First-principles data

At the r2SCAN with spin–orbit coupling level, electrons in cesium pentafluorotellurate(IV) (Pnma, No. 62) shows a Seebeck coefficient at 900 K and a carrier concentration of 1e+18 cm⁻³ of -652 μV K⁻¹, a Seebeck coefficient at 900 K and a carrier concentration of 1e+19 cm⁻³ of -454 μV K⁻¹, a Seebeck coefficient at 900 K and a carrier concentration of 1e+20 cm⁻³ of -259 μV K⁻¹ and a Seebeck coefficient at 900 K and a carrier concentration of 1e+21 cm⁻³ of -85 μV K⁻¹.
According to r2SCAN with spin–orbit coupling, electrons in Al2SiO (I-42d, No. 122) (remark: The undoped crystal's own electrons and holes change the coefficient by 10 μV/K or more up to 10²⁰ per cm³ at 300 K, up to 10²⁰ at 600 K and up to 10²⁰ at 900 K, and the second set's often at heavier doping and lower temperature too. Those values, of which some even have their sign reversed, hang on the overlap, and on giving electrons and holes the same relaxation time. r2SCAN can close a real gap. HSE06 gives these bands no gap) has a Seebeck coefficient at 900 K and a carrier concentration of 1e+18 cm⁻³ of 27 μV K⁻¹, a Seebeck coefficient at 900 K and a carrier concentration of 1e+19 cm⁻³ of 26 μV K⁻¹, a Seebeck coefficient at 900 K and a carrier concentration of 1e+20 cm⁻³ of 14 μV K⁻¹ and a Seebeck coefficient at 900 K and a carrier concentration of 1e+21 cm⁻³ of -45 μV K⁻¹.
According to r2SCAN with spin–orbit coupling, holes in rock-salt scandium bismuthide (Fm-3m, No. 225) (remark: The undoped crystal's own electrons and holes change the coefficient by 10 μV/K or more up to 10²¹ per cm³ at 300 K, up to 10²¹ at 600 K and up to 10²¹ at 900 K, and the second set's often at heavier doping and lower temperature too. Those values, of which some even have their sign reversed, hang on the overlap, and on giving electrons and holes the same relaxation time. r2SCAN can close a real gap. HSE06 gives these bands no gap) has a Seebeck coefficient at 900 K and a carrier concentration of 1e+18 cm⁻³ of -16 μV K⁻¹, a Seebeck coefficient at 900 K and a carrier concentration of 1e+19 cm⁻³ of -15 μV K⁻¹, a Seebeck coefficient at 900 K and a carrier concentration of 1e+20 cm⁻³ of -15 μV K⁻¹ and a Seebeck coefficient at 900 K and a carrier concentration of 1e+21 cm⁻³ of -6 μV K⁻¹.
According to HSE06 with spin–orbit coupling, holes in ScGeSe3 (Cmc21, No. 36) has a Seebeck coefficient at 900 K and a carrier concentration of 1e+18 cm⁻³ of 3 μV K⁻¹, a Seebeck coefficient at 900 K and a carrier concentration of 1e+19 cm⁻³ of 3 μV K⁻¹, a Seebeck coefficient at 900 K and a carrier concentration of 1e+20 cm⁻³ of 3 μV K⁻¹ and a Seebeck coefficient at 900 K and a carrier concentration of 1e+21 cm⁻³ of -1 μV K⁻¹.
At the HSE06 with spin–orbit coupling level, electrons in Zr2Ru3Sb2 (R3m) shows a Seebeck coefficient at 900 K and a carrier concentration of 1e+18 cm⁻³ of -20 μV K⁻¹, a Seebeck coefficient at 900 K and a carrier concentration of 1e+19 cm⁻³ of -663 μV K⁻¹, a Seebeck coefficient at 900 K and a carrier concentration of 1e+20 cm⁻³ of -487 μV K⁻¹ and a Seebeck coefficient at 900 K and a carrier concentration of 1e+21 cm⁻³ of -288 μV K⁻¹.
According to HSE06 with spin–orbit coupling, holes in ilmenite cadmium titanate (R-3, No. 148) has a Seebeck coefficient at 900 K and a carrier concentration of 1e+18 cm⁻³ of 869 μV K⁻¹, a Seebeck coefficient at 900 K and a carrier concentration of 1e+19 cm⁻³ of 670 μV K⁻¹, a Seebeck coefficient at 900 K and a carrier concentration of 1e+20 cm⁻³ of 472 μV K⁻¹ and a Seebeck coefficient at 900 K and a carrier concentration of 1e+21 cm⁻³ of 274 μV K⁻¹.
At the r2SCAN with spin–orbit coupling level, electrons in Ag2Al2Se3S (C2, No. 5) shows a Seebeck coefficient at 900 K and a carrier concentration of 1e+18 cm⁻³ of -426 μV K⁻¹, a Seebeck coefficient at 900 K and a carrier concentration of 1e+19 cm⁻³ of -235 μV K⁻¹ and a Seebeck coefficient at 900 K and a carrier concentration of 1e+20 cm⁻³ of -86 μV K⁻¹.
At the HSE06 with spin–orbit coupling level, holes in Tl3BSe3 (P21/m, No. 11) shows a Seebeck coefficient at 900 K and a carrier concentration of 1e+18 cm⁻³ of 588 μV K⁻¹, a Seebeck coefficient at 900 K and a carrier concentration of 1e+19 cm⁻³ of 409 μV K⁻¹, a Seebeck coefficient at 900 K and a carrier concentration of 1e+20 cm⁻³ of 219 μV K⁻¹ and a Seebeck coefficient at 900 K and a carrier concentration of 1e+21 cm⁻³ of 81 μV K⁻¹.